First-principles data

HISS run on extra H₂O molecule, whole or dissociated into two OH groups, in amorphous Ga-Zn oxide (Ga:Zn = 1:1), at a site beside a void where it rests at charge 0 as two hydroxyls, with O bonded to Ga at 1.92 Å, Zn at 2.12 Å, and O bonded to Zn at 2.07 Å, Zn at 2.13 Å, Zn at 2.20 Å (remark: a learned potential made the glass; not checked against measurements, and a related check on crystals missed; one site in one model; includes a lasting rearrangement of the glass) finished: E(2 OH) − E(intact molecule) = -0.99 eV